{"formula": "amorphous Ga-Zn oxide (Ga:Zn = 1:2)", "case": "Ga atom (neighbours O at 1.86, 1.88, 1.88 and 1.92 Å; nearest metal Zn at 2.80 Å; 4.9 Å from the defect) at an O vacancy holding one H (charge 0; as H on metal; the missing O was bonded to 3 Ga; nearest metals Ga at 1.7 Å, Ga at 1.9 Å, Ga at 2.3 Å, Zn at 3.4 Å and Zn at 3.7 Å)", "xc": "HSE06 on r2SCAN geometries", "remark": "not checked against measurements; a learned potential made the glass; it may ionize in a larger cell; this method's Ga and In couplings were 30 to 70% too small in two measured radicals; the isotropic part lacks core polarization; this form is never the stable one in HSE06", "⁶⁹Ga isotropic hyperfine coupling constant [MHz]": 169, "smallest-magnitude principal value of the ⁶⁹Ga hyperfine tensor [MHz]": 165, "⁶⁹Ga hyperfine principal value (intermediate in magnitude) [MHz]": 166, "⁶⁹Ga hyperfine tensor eigenvalue of greatest magnitude [MHz]": 177}